Calculated properties

We ran r2SCAN+rVV10 with spin–orbit coupling on free-standing puckered GeS ML with S at one Ge site (remark: the same atoms are lower as another defect; an unsure charge correction; such values missed their lab check) and found that its E(0/-2) - E$_{VBM}$ is 1.38 eV, its E$_{CBM}$ - E(0/-2) is 0.58 eV and its charge-state transition energy E(0/-2) on the absolute vacuum scale is -3.96 eV. When P on Ge's site next to P on Si's site in zinc-blende SiGe (F-43m) (an ordered alloy, in its lowest form at each charge) is calculated with DD-r2SCAN (remark: not checked against measurements), the E(+1/0) - E$_{VBM}$ is 0.49 eV, the d(E$_{T}$ − E$_{V}$)/dp, +1/0 level is 8 meV/GPa and the shift per unit pressure of the (+1/0) trap depth measured from the conduction band edge, E$_{C}$ − E$_{T}$ is -25 meV/GPa.